DFT results

Formula & Space group & System & Method & Remark & Result & observed \\
\hline
CsNdSb$_{4}$O$_{12}$ & P$\bar{3}$1m, no. 162 & carriers: electrons & PBEsol, with HSE06's band energies & - & share of electron resistivity from LA and TA phonon scattering (nearest 5%) 0.00 %; electron density-of-states effective mass (HSE06) 0.47 m_0 & - \\
Ca$_{7}$Si$_{16}$O$_{39}$ & R3, no. 146 & - & DFT (PBEsol) & - & mean atomic volume 15.7 Å³/atom & - \\
Rh$_{2}$Te$_{5}$ & P$\bar{1}$, no. 2 & gap: HSE06, wavelength: 365, period: 100, width: 30, height: 150 & Meep, on r²SCAN+rVV10 & - & ER of the wire-grid polarizer (WGP) at 365 nm 37.5 dB; WGP transmittance at 365 nm 65 % & - \\
GaAl(BO$_{3}$)$_{2}$ & R$\bar{3}$, no. 148 & - & r2SCAN meta-GGA & - & mean atomic volume 8.2 Å³/atom & - \\
Ti$_{3}$Mn$_{3}$GaGe$_{2}$ & P$\bar{6}$2m, no. 189 & double counting: fixed, bands: r2scan, kelvin: 600 & r²SCAN+DMFT at 600 K with a fixed double counting, paramagnetic, with an assumed rate for phonons & - & ρ(T = 600 K) calculated within DMFT 188 μΩ cm; thermopower at 600 K from DMFT 0.0 uV/K & - \\
chromium niobate & I4$_{1}$md, no. 109 & gap: HSE06, wavelength: 193, thickness: 500 & an independent-particle absorption spectrum (r²SCAN+U, shifted to HSE06's gap) & - & calculated blueshift of the optical absorption onset from the electronic band gap 0.23 eV; real refractive index (193 nm) 2.60; double refraction for 193 nm light 0.333 & - \\
YbMgB24C4 & Imm2 & (010) surface & r2SCAN meta-GGA & may be polar & γ$_{surf}$ 2.52 J m⁻² & - \\
rhombohedral neodymium aluminum borate & - & - & r2SCAN meta-GGA & - & density 4.16 g/cm3; decomposition energy (negative if stable) -13 meV per atom & density = 4.15 g/cm³ (huntite, from lattice constants) \\